- isolated slab with 6 metal-atom layers built from bulk ferroelectric Pca21 HfO2 in the (001) orientation, polar axis c, each side gains 2 HF for every 26 Å² cell, face names follow the film's polarization when cut: r²SCAN+rVV10 (remark: not checked against measurements; the film left that phase as it relaxed, and what it became depends on the search) cation layer 1–2 spacing change vs. bulk (layer 1 at the positive polar face) 10.7 %, cation layer 2–3 spacing change vs. bulk (layer 1 at the positive polar face) -8.0 %, cation layer 3–4 spacing change vs. bulk (layer 1 at the positive polar face) 11.8 %, cation layer 4–5 spacing change vs. bulk (layer 1 at the positive polar face) -8.1 %, cation layer 5–6 spacing change vs. bulk (layer 1 at the positive polar face) 10.9 %
- a free-standing (010) film of 6 cation layers cut from antipolar orthorhombic (Pbca) ZrO2, indexed on a 10.1 × 5.3 × 5.1 Å cell, in-plane lattice relaxed, with areas as cut, bare: r²SCAN+rVV10 (remark: this method missed its lab check) deviation of the cation interplanar spacing d_1,2 from its bulk value (planes indexed from the surface, averaged over the two film surfaces) -4.7 %, deviation of the cation interplanar spacing d_2,3 from its bulk value (planes indexed from the surface, averaged over the two film surfaces) -0.3 %, deviation of the cation interplanar spacing d_3,4 from its bulk value (planes indexed from the surface, averaged over the two film surfaces) -0.4 %